{"formula": "Si(110), with one H on each top Si atom, after replacing 4.8 H per nm² by F", "case": "removal of one surface atom as SiF(g), 1.25 nm² cell", "xc": "HSE06//r²SCAN+rVV10", "remark": "not checked against measurements; an upper bound", "removal energy of the most easily removed site found, with surface species providing any ligands [eV]": 5.45}